First-principles data

We ran DFT (r2SCAN) on the (110) surface plane of tetragonal ordered Zr0.5Ti0.5Pd (P4/mmm) (6.5 Å thick film) and found that its density of states N(E) averaged over approximately E_F ± 0.2 eV is 0.885 states/eV per atom.

When the (0001) surface plane of hexagonal Ru3Nb (P63/mmc) (8.7 Å thick film) is calculated with rev-vdW-DF2, the density of states N(E) averaged over approximately E_F ± 0.2 eV is 0.975 states/eV per atom.

We ran r2SCAN+rVV10 on a sheet of Nb2CSSe (P3m1) (2 layers) and found that its density of states N(E) averaged over approximately E_F ± 0.2 eV is 0.229 states/eV per atom.

We ran r2SCAN+D3(BJ)-ATM on the (10-10) surface of Zr2Sn (P63/mmc) (8.7 Å film) and found that its density of states N(E) averaged over approximately E_F ± 0.2 eV is 0.844 states/eV per atom.

We ran HSEsol on the (100) surface plane of tetragonal ZnNiPtHf (I-4m2) (7.9 Å thick film) and found that its density of states N(E) averaged over approximately E_F ± 0.2 eV is 0.521 states/eV per atom.

We ran r2SCAN+rVV10 on tetragonal CrMoTa4 (P4/mmm) and found that its density of states N(E) averaged over approximately E_F ± 0.2 eV is 1.001 states/eV per atom.

We ran BLYP on the (110) surface of MgAg2Zn (Fm-3m) (6.8 Å film) and found that its density of states N(E) averaged over approximately E_F ± 0.2 eV is 0.407 states/eV per atom.

We ran HSE12s+SOC on the (110) surface of Ta3Ru2Al (P4/mmm) (6.3 Å film) and found that its density of states N(E) averaged over approximately E_F ± 0.2 eV is 0.533 states/eV per atom.